Calculated properties

| formula | system | method | Wiberg bond order (WBO) of the silicon–antimony bond to the leaving group | q<sub>IAO</sub>(central Si) [e] | IAO atomic charge on the departing Sb atom [e] |
|---|---|---|---|---|---|
| second transition state in the aqueous oxidation of the Si-Sb bond of SiH2(OH)-SbH2 (a cluster model of antimony-doped silicon) by peracetic acid | 3 further explicit waters, etchant at 1 mol/L, multistep oxidation; at this point: H transfer | ωB97M-V/SMD//B3LYP-D4 | 0.75 | 1.00 | 1.18 |